Calculated properties

Within r2SCAN+rVV10//rev-vdW-DF2, the reaction Mo(CH2CHCH2)Cp(CO)2* → Mo(CH2CHCH2)Cp(CO)* + CO* on Mo(321) precovered with 1.8 CH2CHCH2 per nm² (1.67 nm² cell) (remark: the same calculation in rev-vdW-DF2 missed its lab check on clean surfaces' barriers; the layer rearranges into a higher form than its reference, and a lower one may exist; the search may have missed a lower arrangement of the layer) is found to have an energy of the transition state relative to the gas-phase reactant of -5.44 eV and an energy of the transition state less that on the clean surface, both relative to the gas of 0.41 eV.